First-principles data

With PET-OMat-S+D3(BJ) (machine-learned potential), we obtain for Al8Se5S3 (space group P3m1) an E_form of -0.74 eV per atom. Calculations on Cd3In2SiO8 (space group Cm) with LAK yield a V/N of 13.6 Å³/atom.